Calculations on a Si atom (bonded to 3 Cl and Si) of intact adsorbed Si2Cl6 on adsorbate-free Al (111) facet (surface concentration Γ = 0.91 nm⁻²) with PBEsol ΔSCF on r²SCAN+rVV10 geometries (remark: not checked against measurements; partly dissociated, with a bond stretched by over 18%; at best metastable, as a reacted form is lower) yield a work-function-corrected Si 2p3/2 BE shift (adsorbate-free surface Φ added) relative to Si bonded to 3 Cl and Si in gas-phase Si2Cl6 of -2.69 eV.